Q: What does DFT-r2SCAN give for a 180° domain wall on the (110) plane of Pca2_1 Hf0.5Zr0.5O2 (a twin that exchanges a and b, by the operation (b,-a,-c), cations ordered in planes that alternate along c) (remark: not checked against measurements)?
A: The change in polarization across the wall (with oxygen staying in its cation tetrahedron) is 103.7 μC/cm².